Simulation summary

HSE06 run on In₆AsSb₅ [Pmm2, no. 25] finished: theoretical band gap Eg = 0.17 eV
PBEsol run on SiGeO4 [Cm] finished: theoretical band gap Eg = 4.59 eV
HSE06 run on GdIr₂Ga₂ [I4/mmm, no. 139] finished: theoretical band gap Eg = 0.00 eV
HSE06 run on Mg₄Pt₂GaGe [P6̄m2, no. 187] finished: theoretical band gap Eg = 0.00 eV